DFT results

tetragonal Ti4O5 (space group No. 87) | TPSS | density of states within about 0.4 eV of the Fermi energy 0.485 states/eV per atom
rhombohedral La2YGa6 (space group No. 166) | SevenNet-0 (machine-learned potential) | polycrystalline transverse sound velocity 1.720 km/s | elastic Debye temperature θD 202.7 K
trigonal ZrMoCN (space group No. 143) | DFT-PBEsol | density of states within about 0.4 eV of the Fermi energy 0.471 states/eV per atom
RhSn2 (space group I4/mcm) | N12 | density of states within about 0.4 eV of the Fermi energy 0.384 states/eV per atom
orthorhombic ScTiNi4Al2 (space group No. 38) | DFT-r2SCAN | a-axis lattice constant 7.815 Å | lattice constant b 4.026 Å | unit cell dimension c 6.977 Å | theoretical density 5.772 g cm⁻³ | average nearest-neighbor distance ⟨dNN⟩ 2.462 Å | average distance from Al to its 6 nearest neighbors 2.415 Å
trigonal Mg3RhAg2 (space group No. 164) | MACE-MPA-0 (machine-learned potential) (remark: without LO-TO splitting) | highest phonon wavenumber at q = 0 (without LO–TO splitting) 247 cm^-1
trigonal Ta2C(10-10) (space group No. 162), 17.1 Å film | DFT-HSE06 (remark: doubtful: it includes the strain energy of another functional's geometry) | surface energy σ 3.61 J m-2
orthorhombic GeSe2 (space group No. 43), Re_Ge (site 1 of 2), 1 in 12 | DFT-PBEsol | M_tot per cell 1 Bohr magnetons | largest atomic spin magnetic moment 0.481 Bohr magnetons
monoclinic TiMnO4(001) (space group No. 13), 7.3 Å film | HISS (remark: not the ground state) | ionization energy 8.54 eV
Li2AgTlCl6 (space group R3), Ge substituting for Tl, 1 in 4 | DFT-r2SCAN | theoretical largest energy gap near the Fermi level 2.656 eV | theoretical gap between the highest occupied and lowest unoccupied levels 0.271 eV
monoclinic BaAg2Bi2 (space group No. 11) | DFT-PBEsol (remark: without LO-TO splitting) | highest phonon wavenumber at q = 0 (without LO–TO splitting) 140 cm^-1
monoclinic Au2Ag7Ga2(110) (space group No. 12), 13.9 Å film | HISS | theoretical E_gap 0.00 eV
YFe2Ge2 (space group I4/mmm), (100) surface, 7.9 Å film | HISS (remark: doubtful) | E_vac − EF 4.29 eV
tetragonal Ba2Rh(100) (space group No. 136), 10.7 Å film | r²SCAN+SOC | surface energy σ 0.41 J m-2
monoclinic La2MoO6 (space group No. 14), Cr_Mo, 1 in 4 | PBEsol0 | theoretical gap between the highest occupied and lowest unoccupied levels 3.147 eV
monoclinic ordered Mg0.4Zn0.6Se0.6Te0.4 (space group No. 8), V_Zn[0] (site 3 of 3), 30-atom cell | DFT-r2SCAN (remark: doubtful) | M_tot per cell 0.499 Bohr magnetons | largest atomic spin magnetic moment 0.108 Bohr magnetons
trigonal TiSn3SSe7 (space group No. 156) | DFT-HSE06 | theoretical largest energy gap near the Fermi level 0.788 eV | theoretical gap between the highest occupied and lowest unoccupied levels 0.788 eV
tetragonal ordered Mg0.2Hg0.8Se0.8Te0.2 (space group No. 119) | PBE0 | theoretical E_gap 0.73 eV
tetragonal KAg2VO4(100) (space group No. 121), 11.6 Å film | PET-MAD-S 1.6+D3(BJ) (machine-learned potential) | surface energy σ 0.54 J m-2
tetragonal LaNiSiN(100) (space group No. 129), 3.8 Å film | PBEsol+DMFT | largest screened d-shell local moment in the paramagnetic phase 0.027 Bohr magnetons | largest instantaneous d-shell magnetic moment 0.969 Bohr magnetons | effective mass enhancement 1.099
rhombohedral Ga4BP5(11-20) (space group No. 160), 5.6 Å film | DFT-PBEsol | surface energy σ 0.76 J m-2
tetragonal Sc5FeZn4(110) (space group No. 123), 4.6 Å film | HSE12 | theoretical E_gap 0.00 eV
ZrNb2VN4 (space group Pmm2), Ti substituting for Nb (site 1 of 2), 1 in 8 | SevenNet-l3i5 (machine-learned potential) | ΔE_sub -1.25 eV
rhombohedral CoCuSn4(11-20) (space group No. 166), 8.8 Å film | r²SCAN+rVV10 | surface energy σ 0.87 J m-2